DFT results

| Crystal | System | Theory | Remark | Result |
|---|---|---|---|---|
| surface reaction HCOOH(ads) + O(ads) → HCOO(ads) + OH(ads) on Ru(10-15) | - | optB88-vdW//rev-vdW-DF2 | not checked against measurements | reaction energy at infinite separation of the adsorbed species -0.93 eV |
| clean Mo(110) surface | reaction SiH3(NiPr2) → SiH2(NiPr2)* + H* (SiH3(NiPr2) = (diisopropylamino)silane), 1.12 nm² cell | rev-vdW-DF2//r2SCAN+rVV10 | not checked against measurements | reaction energy from the separated reactants to the adsorbed products -3.33 eV |
| reaction AlH(acac)* → AlH* + acac* on Al-terminated θ-CuAl2(001) | acac: acetylacetonate | r2SCAN+rVV10//rev-vdW-DF2 | this method puts whole depositions too far uphill; the surface itself rearranges | reaction energy at infinite separation of the adsorbed species 0.28 eV |
| reaction Ti(N(CH3)2)2Cl2* → Ti(N(CH3)2)Cl2* + N(CH3)2* on Al-terminated γ-TiAl(110) | - | rev-vdW-DF2 | this method puts whole depositions too far uphill | reaction energy at infinite separation of the adsorbed species 0.03 eV |
| the reaction CH3N(C)CH2* → CH3N(C)CH* + H* on W(110) | - | rev-vdW-DF2 | not checked against measurements | reaction energy at infinite separation of the adsorbed species -0.45 eV |
| non-crystalline Si3N4 with 4.3 surface NH2 and 4.3 surface NH per square nanometer | reaction [C5H7O2]* + Ru(chd)(CO)3 → [C5H7O2]Ru(chd)(CO)2* + CO (Ru(chd)(CO)3 = tricarbonyl(1,3-cyclohexadiene)ruthenium) at a full inhibitor layer of acetylacetone (enol) (bound by Hacac + NH2* → C5H7O2* + NH3; 3.4 per nm²), less one molecule per cell,, 1.16 nm² cell | optB88-vdW//r2SCAN+rVV10 | not checked against measurements; its edge-sharing tetrahedra may be unusually reactive; one patch of a glass that a learned potential made; the separated products may be too high; the slab has a lower form | ΔE_rxn (separated reactants → separated products) 0.61 eV |
| clean Ge(001)-(2×1) surface | reaction SiCl2(g) → SiCl2* (addition to dangling bonds; the Si atom bridges the two sites) at neighbouring atoms of two dimers in one row (bare Ge and bare Ge), 2.56 nm² cell | HSE06-D3(BJ)//r2SCAN+rVV10 | not checked against measurements | reaction energy ΔE, separated reactants → product -2.29 eV |
| the reaction AlF2* → AlF* + F* on Rh(111) | - | optB88-vdW//rev-vdW-DF2 | this method puts whole depositions too far uphill | reaction energy at infinite separation of the adsorbed species 1.10 eV |